Computed values

## YPt3(100) on top of Ba2CaWO6(001)
r²SCAN+rVV10 results
remark: this method failed a lab check: work of separation
work of separation per unit area: 2.21 J/m²

## I41/a CaMoO4(001) on Pnma LaBO3(101)
r²SCAN+rVV10 results
work of separation per unit area: 0.93 J/m²
shortest nearest-neighbour distance across the interface: 2.43 Å
interface dipole: 1.20 eV

## Cmcm VB(001) on Pbcn CaB2O4(001)
r²SCAN+rVV10 with HSE06 band edges results
remark: this method failed a lab check: a barrier's change between two metals on one substrate
n-type Schottky barrier: 3.19 eV
p-type Schottky barrier: 4.03 eV

## InAlP2(110)/Mo2N interface
r²SCAN results
areal energy density of the interface: 1.02 J/m²